First-principles data

| formula | system | functional | remark | work of separation for the easiest cleavage plane [J/m2] |
|---|---|---|---|---|
| hcp Ru(0001)/3.5 H atoms per nm²/hcp Ru(0001) junction | written bottom/top, parallel close-packed rows | PBEsol | the same calculation in r2SCAN missed its lab check; an idealized interface | 5.52 |